optB86b-vdW predicts that Zn5S4Te [I-4m2] has a calculated VBM–CBM gap of 1.02 eV.

PBE gives Cs2SrPbF6 [Fm-3m] an average electron effective mass of 0.98 m0.

PET-MAD-S 1.6 (machine-learned potential) predicts that the (100) surface of NbSiAs [P4/nmm] (7.0 Å film) has a surface energy of 2.01 J/m^2.

r2SCAN gives a neutral Co vacancy defect in Sn2CuCo [P-3m1] (36-atom supercell) a DOS within ~0.4 eV of E_F of 0.580 states/eV per atom.